1. orthorhombic ZnGeN2: PET-OMat-S (machine-learned potential) formation energy -0.2 eV/atom
2. MnFePtNi5 [P4/mmm, No. 123], biaxial ε∥ = -1.5%, (100) plane: MACE-MPA-0 (machine-learned potential) volume 12 Å³/atom